DFT results

| crystal | space group | system | functional | result |
|---|---|---|---|---|
| HfLi2N2 | P-3m1, trigonal | neutral N vacancy (V_N) | r²SCAN+D4 with the RPA's correction | nitrogen vacancy energy E_vac with the random-phase approximation (RPA) correction 4.78 eV |
| (301) Zn4As2Se surface | I-42d, tetragonal | - | r²SCAN+rVV10 | surface energy σ 0.59 J m-2 |